Computed values

## C7H16ClNO4 (P21)
HSE06 results
theoretical direct gap Eg^dir: 7.33 eV
theoretical band gap with SOC: 7.25 eV

## HfTiAs (I4/mmm, no. 139)
r²SCAN results
ε2 at 3 eV excluding the intraband (Drude) term: 14
ε2 at 5 eV excluding the intraband (Drude) term: 11